Computed values

When Ba2SrZr3O9 (space group Amm2) (on the lattice of Ba2SrTi3O9) is calculated with PBEsol, the hole conductivity effective mass (directional harmonic mean) is 0.659 mₑ.